[r²SCAN] Ta₂NbV₂C₅ (space group #166), neutral Nb-on-vanadium antisite (Nb_V), 40-atom simulation cell: mean outward shift of the defect site's first shell of neighbours = 0.049 Å, largest shift of a host atom = 0.081 Å
[PBEsol] Mo2PtPd6 (space group C2/m), (001) surface, 11.6 Å film: work function = 5.0 eV